When a pair made of Sn on the In site and a P vacancy defect in cubic indium monophosphide (space group F$\bar{4}$3m) (defect charge of +2) is calculated with r²SCAN (remark: such values missed their lab check, which had only other elements; one k-point can split like atoms by about 0.3 eV), the initial-state P 2p core-level binding-energy shift relative to the perfect crystal, averaged over 3 atoms 3.2 Å from the defect center is 0.54 eV, the initial-state In 3d core-level binding-energy shift relative to the perfect crystal, averaged over 3 atoms 3.4 Å from the defect center is 1.08 eV, the initial-state P 2p core-level binding-energy shift relative to the perfect crystal, averaged over 2 atoms 4.3 Å from the defect center is 0.59 eV, the initial-state In 3d core-level binding-energy shift relative to the perfect crystal, averaged over 6 atoms 4.4 Å from the defect center is 0.40 eV and the initial-state P 2p core-level binding-energy shift relative to the perfect crystal, averaged over 3 atoms 5.1 Å from the defect center is 0.63 eV.
We ran r²SCAN on Rh on Ga's site in zinc-blende GaP (space group F-43m) (charge +2) (remark: such values missed their lab check, which had only other elements; one k-point can split like atoms by about 0.3 eV) and found that its average initial-state P 2p core-level shift (CLS, binding-energy scale) from pristine bulk for 3 atoms in the shell 2.3 Å from the defect center, lower in value of the shell's 2 environments is 1.17 eV, its initial-state P 2p core-level shift (CLS, binding-energy scale) from pristine bulk for one atom in the shell 2.3 Å from the defect center, higher in value of the shell's 2 site classes is 1.24 eV, its initial-state Ga 2p core-level binding-energy shift relative to the perfect crystal, averaged over 3 atoms 3.8 Å from the defect center is 0.57 eV and its initial-state Ga 2p core-level binding-energy shift relative to the perfect crystal, averaged over 9 atoms 3.9 Å from the defect center is 0.55 eV.